| formula | space group | case | method | remark | result |
|---|---|---|---|---|---|
| MnCoSi2 | P4/mmm | - | r2SCAN | - | near-Fermi-level density of states (DOS, window half-width ≈ 0.4 eV) 0.266 states/eV per atom |
| Ti4Cd | Fmmm | - | PBEsol | doubtful: it relaxed to a cell whose proportions differ from the given one's by over 8% | near-Fermi-level density of states (DOS, window half-width ≈ 0.4 eV) 1.131 states/eV per atom; maximum zone-centre phonon frequency ω_max of the modelled cell 275.1 cm-1 |
| Sr3TiAl2O9 | P-3m1 | - | rSCAN | - | near-Fermi-level density of states (DOS, window half-width ≈ 0.4 eV) 0.539 states/eV per atom |
| TaWNi | Ima2 | - | HISS | - | near-Fermi-level density of states (DOS, window half-width ≈ 0.4 eV) 0.427 states/eV per atom; Hill-averaged shear modulus G_H 153.4 GPa; isotropic Young's modulus in the Voigt–Reuss–Hill (VRH) scheme 391.3 GPa; maximum zone-centre phonon frequency ω_max of the modelled cell 385.8 cm-1; Poisson's ratio from the Hill-averaged bulk and shear moduli 0.275; isotropic aggregate V_P 5.537 km/s |
| VCrW | Fmm2 | - | r2SCAN | - | near-Fermi-level density of states (DOS, window half-width ≈ 0.4 eV) 0.566 states/eV per atom; maximum zone-centre phonon frequency ω_max of the modelled cell 345.1 cm-1; alloy formation enthalpy from the I4/mmm parent compounds V2W and Cr2W -74.40 meV per atom |
| YScP | I4/mmm | - | HSE06 | - | near-Fermi-level density of states (DOS, window half-width ≈ 0.4 eV) 0.747 states/eV per atom |
| CaHfZrIr2 | I-4m2 | - | HSE06 | - | near-Fermi-level density of states (DOS, window half-width ≈ 0.4 eV) 0.528 states/eV per atom; maximum zone-centre phonon frequency ω_max of the modelled cell 248.1 cm-1; alloy formation enthalpy from the I4/mmm parent compounds CaHf2Ir2 and CaZr2Ir2 0.654 meV per atom |
| YSn | P2_1/m | - | LDA | - | near-Fermi-level density of states (DOS, window half-width ≈ 0.4 eV) 0.539 states/eV per atom |
| WCuAl | P4/nmm | - | AM05 | - | near-Fermi-level density of states (DOS, window half-width ≈ 0.4 eV) 0.417 states/eV per atom |
| PtSSe | P3m1 | at 6 GPa | LDA | - | near-Fermi-level density of states (DOS, window half-width ≈ 0.4 eV) 0.237 states/eV per atom |
| NbV3Ni8 | Immm | -0.5% biaxial strain in the (001) plane | r2SCAN | - | near-Fermi-level density of states (DOS, window half-width ≈ 0.4 eV) 0.640 states/eV per atom; strain energy per atom 0.854 meV per atom; mean in-plane stress σ_∥ (positive = tensile) -2.402 GPa |
| CaYRh4 | F-43m | - | LDA | - | near-Fermi-level density of states (DOS, window half-width ≈ 0.4 eV) 0.888 states/eV per atom |
| Au2Ca2BiSb | P-4m2 | - | PBEsol | - | near-Fermi-level density of states (DOS, window half-width ≈ 0.4 eV) 0.116 states/eV per atom; maximum zone-centre phonon frequency ω_max of the modelled cell 201.5 cm-1; alloy formation enthalpy from the F-43m parent compounds AuCaBi and AuCaSb 2.469 meV per atom |
| LuPd | P2_1/m | - | PBEsol | - | near-Fermi-level density of states (DOS, window half-width ≈ 0.4 eV) 0.578 states/eV per atom |
| HfNb5C3N3 | P3m1 | - | r2SCAN+SOC | - | near-Fermi-level density of states (DOS, window half-width ≈ 0.4 eV) 0.310 states/eV per atom |
| Ba3SrNi4Si4 | I4mm | - | BEEF-vdW | - | near-Fermi-level density of states (DOS, window half-width ≈ 0.4 eV) 0.746 states/eV per atom; alloy formation enthalpy from the P4/nmm parent compounds BaNiSi and SrNiSi 0.357 meV per atom |
| V10InGa | C2/m | +2% biaxial strain in the (100) plane, other dimensions held | PBEsol | - | near-Fermi-level density of states (DOS, window half-width ≈ 0.4 eV) 1.054 states/eV per atom; strain energy per atom 13.71 meV per atom; mean in-plane stress σ_∥ (positive = tensile) 7.562 GPa |
| HfZr5Rh4Cu2 | I4mm | - | PBEsol | - | near-Fermi-level density of states (DOS, window half-width ≈ 0.4 eV) 0.832 states/eV per atom |
| Zr2GaN | C2/m | - | HSE06 | - | near-Fermi-level density of states (DOS, window half-width ≈ 0.4 eV) 0.308 states/eV per atom |
| Sc2TaNbSe8 | C2 | - | r2SCAN | - | near-Fermi-level density of states (DOS, window half-width ≈ 0.4 eV) 0.079 states/eV per atom |
| Ag5Sn | R32 | - | AM05 | - | near-Fermi-level density of states (DOS, window half-width ≈ 0.4 eV) 0.268 states/eV per atom |
| BaSrGa2Si2 | Pmm2 | - | LDA | - | near-Fermi-level density of states (DOS, window half-width ≈ 0.4 eV) 0.414 states/eV per atom |
| MnFeNi4 | Pmmm | - | r2SCAN | - | near-Fermi-level density of states (DOS, window half-width ≈ 0.4 eV) 0.789 states/eV per atom; spin polarisation of the electronic states near the Fermi level -54.76 %; maximum zone-centre phonon frequency ω_max of the modelled cell 334.9 cm-1; highest spin magnetic moment among all atomic sites 3.614 μ_B |
| SrCaMg3Ga | R3m | - | r2SCAN | - | near-Fermi-level density of states (DOS, window half-width ≈ 0.4 eV) 0.599 states/eV per atom; maximum zone-centre phonon frequency ω_max of the modelled cell 291.0 cm-1; alloy formation enthalpy from the R-3m parent compounds Ca2Mg3Ga and Sr2Mg3Ga 4.188 meV per atom |